Simulation summary

Crystal	Case	Theory	Enthalpy of mixing from the two-dimensional end members GaSe and InSe of the same structure type [meV/atom]
InGa$_2$Se$_3$	free-standing 2D crystal	PET-OMAD-S (machine-learned potential)	9.542